DFT results

compound & case & theory & remark & dissociation energy at 0 K [eV] \\
\hline
gas-phase dissociation Mo(MeCp)⁺ → Mo + MeCp⁺ & - & ωB97M-V//ωB97X-D3(BJ) & not checked against measurements; a ground state's spin is unsure & 4.69 \\
gas-phase dissociation nPrOH⁺ → CH3CH2CHOH⁺ + H & parent molecule: 1-propanol & ωB97M-V//ωB97X-D3(BJ) & not checked against measurements & 0.68 \\